Computed values

PBEsol on HSE06 bands + SOC gives cubic BAs (F-43m) (+1.6% biaxial strain in the (111) plane) a μn (directional avg., T = 300 K) of 1112 cm2/V·s, an average electron mobility μe parallel to the strain plane at room temperature of 1185 cm2/V·s, a μe,⊥(300 K) along the strain-plane normal of 966.1 cm2/V·s, a hole mobility μh at room temperature (averaged over directions) of 4211 cm2/V·s, a mean mobility of holes parallel to the strained plane at room temperature of 2164 cm2/V·s and an out-of-plane hole mobility at room temperature (normal to the strain plane) of 8305 cm2/V·s.
GGA-PBEsol gives RuAgCu2 (I-4m2) a mean atomic volume of 13.3 Å3/atom.
r²SCAN predicts that α-GeTe (R3m) (-2% biaxial strain in the (0001) plane) has a conduction-band effective mass of 0.31 m0.
EAM (force field) predicts that AgAl (P63/mmc) (remark: doubtful: it relaxed to a cell whose proportions differ from the given one's by over 8%) has an arithmetic mean of the Voigt and Reuss shear moduli of 30.43 GPa, a Hill Young's modulus EH of 83.30 GPa, a stiffness matrix element C11 of 167.3 GPa, a stiffness matrix element C12 of 94.82 GPa, a stiffness matrix element C13 of 70.08 GPa and a stiffness matrix element C33 of 154.1 GPa.
SevenNet-l3i5+D3(BJ) (machine-learned potential) predicts that tetragonal PbTiO3 (P4mm) (-1% biaxial strain in the (001) plane) has an energy relative to the unstrained structure of 0.663 meV atom⁻¹ and a mean in-plane stress (negative in compression) of -0.619 GPa.
GGA-PBEsol predicts that TaSi2C3 (I-4m2) (remark: without LO-TO splitting) has an ω_max(Γ) of 792 1/cm.
When Mg (P63/mmc) is measured, the shear modulus is 16.5 GPa (298 K), the Young's modulus is 45 GPa (hexagonal), the C11 is 58.6 GPa (single crystal) and the C12 is 26.12 GPa (hexagonal, single crystal, 298 K). r²SCAN gives hcp Mg a near-Fermi-level density of states (DOS, window half-width ≈ 0.2 eV) of 0.336 states/eV per atom, a mean magnitude of the group velocity on the Fermi surface of 10.10 10⁵ m/s, an arithmetic mean of the Voigt and Reuss shear moduli of 22.51 GPa, a Hill Young's modulus EH of 56.80 GPa, a stiffness matrix element C11 of 70.01 GPa and a stiffness matrix element C12 of 28.11 GPa.
GGA-PBEsol gives TiNbH4 (P4/mmm) a computed VBM–CBM gap of 0.00 eV.